With rev-vdW-DF2, we obtain for CoNiGa2 (No. 99) (remark: doubtful: it includes the strain energy of another functional's geometry) an energy relative to the P4/mmm order with 11% unlike pairs of 3.628 meV/atom.